* GaAlAsBi (space group R3m), (11-20) surface, 8.4 Å thick film: LDA surface energy γ 0.51 J/m^2
* delafossite PdCoO2 (space group R-3m), (11-20) surface, 8.4 Å film: LDA average DOS within approximately ±0.2 eV of the Fermi level 0.556 states/eV per atom
* Sr2ZrSnO6 (space group I4/m): SCAN formation energy -3.11 eV/atom
* ordered AlP0.25As0.25Sb0.5 (space group P1), point defect Vac_Sb (q = 0) (site 2 of 2), 32-site supercell: WC (remark: doubtful) total spin magnetic moment of the cell 0.210 μB, maximum atom-resolved spin moment 0.052 μB
* LiBe2PbGe (space group P4/nmm): PBEsol calculated E_gap 0.00 eV
* ordered Ga0.5Al0.5P (space group P3m1): r2SCAN atomic volume 20.4 Å3/atom
* ordered RbCl0.5I0.5 (space group P4/mmm), (110) surface, 14.6 Å thick film: HSE06@PBE electron affinity (EA) 1.42 eV
* Si2CGe (space group P3m1), neutral Si-on-C antisite, under +2% of biaxial strain in the (0001) plane (on the ordered crystal's own axes), 36-atom cell, from the pure elements: PBEsol defect formation enthalpy ΔHf -1.40 eV